Computed values

| crystal | space group | system | theory | remark | result | observed |
|---|---|---|---|---|---|---|
| tetragonal LLF | - | (101) facet, film thickness 9.2 Å | HSE06 | - | calculated smallest direct gap 8.459 eV | bulk LiLuF4 (scheelite, I41/a): band gap 11.0 eV |
| MgCu2-type ScNi₂ | - | substitutional zirconium on the scandium site, on 1 of 8 sublattice sites | r2SCAN | - | substitution energy 0.2 eV | - |
| willemite-II silicon nitride | - | neutral hydrogen in an interstitial position, 28-atom simulation cell, N-rich chemical potentials | LDA | - | formation energy 2.6 eV | - |
| Ta₂V₂Si₄As₃P | I4mm | - | r2SCAN | - | density of states within about 0.4 eV of the Fermi level 0.243 states/eV per atom; energy of mixing from TaVSi2As2 and TaVSi2P2 in the P4mm structure 16.45 meV/atom | - |
| Pt₂PdIn₄ | R3̄m | - | PBEsol | - | density of states within about 0.2 eV of the Fermi level 0.449 states/eV per atom; shear modulus (Hill average) 17.19 GPa; Young's modulus (Hill average) 48.94 GPa; elastic constant C11 111.0 GPa; elastic constant C12 101.4 GPa; elastic constant C13 98.37 GPa | - |
| YPtAg | Cmcm | - | PBEsol | - | bulk modulus 118 GPa | - |
| γ-nickel | - | (111) facet, film thickness 18.0 Å | r2SCAN | - | magnetic moment 0.7 μB/atom | - |
| D022 titanium trialuminide | - | - | PBEsol | - | density of states within about 0.4 eV of the Fermi level 0.466 states/eV per atom | - |
| Y₆AsSb₅ | C2/m | - | r2SCAN | - | density of states within about 0.4 eV of the Fermi level 0.121 states/eV per atom | - |
| Co₂AlGe₂ | P3̄m1 | (0001) facet, film thickness 4.7 Å | v2-sregTM | - | work function 5.0 eV | - |
| TiIrP | P6̄2m | (101̄0) facet, film thickness 16.1 Å | r2SCAN | - | calculated band gap 0.0 eV | - |
| ScFe₄Si₂ | P4₂/mnm | (001) facet, film thickness 9.3 Å | PBEsol | - | mean distance to the nearest neighbour 2.364 Å; distance between the film's outermost nuclei 7.707 Å; shortest distance between two atoms 2.277 Å | - |
| Be₃SeS₂ | C2/m | - | rev-vdW-DF2 | doubtful | electron effective mass 0.53 m_e | - |
| ordered In₀.₅Al₀.₅P | I4̄2d | (110) facet, film thickness 6.0 Å | HSE06 | - | surface energy 0.9 J/m2 | - |
| tetragonal silver indium diselenide | - | (110) facet, film thickness 6.4 Å | r2SCAN | - | mean distance to the nearest neighbour 2.558 Å; distance between the film's outermost nuclei 5.038 Å; shortest distance between two atoms 2.507 Å | - |
| Ag₂TlBiCl₆ | R3 | neutral silver vacancy (site 2 of 2), supercell of 30 atoms | r2SCAN | - | mean outward shift of the defect site's first shell of neighbours 0.183 Å; largest shift of a host atom 0.222 Å | - |
| RhPd₂Cu₅ | I4/mmm | (100) facet, film thickness 3.8 Å | LDA | doubtful: it includes the strain energy of another functional's geometry | surface energy 2.3 J/m2 | - |
| Ga₂Al₅As₇ | Imm2 | - | LDA | - | calculated widest gap near the Fermi level 1.265 eV; calculated gap between filled and empty levels 1.265 eV | - |
| B11 TiAg | P4/nmm | substitutional tungsten on the silver site, on 1 of 16 sublattice sites | r2SCAN | - | density of states within about 0.4 eV of the Fermi level 0.574 states/eV per atom | - |
| Ca2RhIn3 | R-3m | neutral In-on-Rh antisite, 24-atom cell | r2SCAN | - | density of states within about 0.4 eV of the Fermi level 0.449 states/eV per atom | - |
| La₂Pt₃Ga₄Al | P4̄m2 | substitutional hafnium on the lanthanum site, on 1 of 8 sublattice sites | rev-vdW-DF2 | doubtful: it includes the strain energy of another functional's geometry | substitution energy 1.7 eV | - |
| MoPt₃ | Pmmm | (110) facet, film thickness 4.5 Å | MS-B86bl | - | density of states within about 0.2 eV of the Fermi level 0.920 states/eV per atom | - |
| ordered SrMg₀.₅Zn₀.₅ | R3m | substitutional calcium on the magnesium site, on 1 of 7 sublattice sites | PBEsol | - | density of states within about 0.4 eV of the Fermi level 1.002 states/eV per atom | - |
| cubic hafnium(IV) nitride | - | neutral hydrogen in an interstitial position, supercell of 28 atoms | r2SCAN | - | largest shift of a host atom 0.156 Å | - |
| Ag₃Al₇ | - | (110) thin film, ~12 Å thick ({551} of the parent cubic lattice) | HSE06 | - | calculated band gap 0.0 eV | - |
| Li₂InSbSe₄ | I4̄m2 | (100) facet, film thickness 11.1 Å | HSE06 | doubtful: this k-mesh is coarse for a metal | ionization potential 4.9 eV | - |
| VCuAl | P4/nmm | (001) facet, film thickness 8.4 Å | r2SCAN | - | work function 4.5 eV | - |
| Hf₂CuAgGe₄ | P4̄m2 | - | PBEsol | - | volume 17 Å³/atom | - |
| cadmium metastannate (CdSnO₃) | R32 | substitutional silver on the cadmium site, on 1 of 6 sublattice sites | PBEsol | - | net spin moment of the cell 1.036 μB; largest spin moment on one atom 0.400 μB | - |
| AlInGa₄SeS₅ | Cm | - | r²SCAN+D3(BJ) | doubtful | electron effective mass 0.23 m_e | - |
| YGa₆AlN₈ | P4̄2m | neutral nitrogen vacancy (next to 3 Ga and 1 Y), supercell of 32 atoms | r2SCAN | doubtful | net spin moment of the cell 0.499 μB; largest spin moment on one atom 0.105 μB | - |
| Fe₇Co | Pmmm | neutral iron vacancy (site 4 of 5), 32-atom simulation cell, Co-rich chemical potentials | vdW-DF2 | doubtful: it includes the strain energy of another functional's geometry | formation energy 1.6 eV | - |